Computed values

DFT-PBEsol gives ZnCd<sub>2</sub>Al<sub>3</sub>Bi<sub>3</sub>Te<sub>3</sub> (Cm, monoclinic) a lowest optical-branch frequency at the BZ center (negative for an imaginary mode) of 31.36 1/cm.
PET-OMat-S (machine-learned potential) gives ZnTlAlSeS<sub>2</sub>Te (P1, triclinic) a formation energy per atom of -0.5 eV per atom.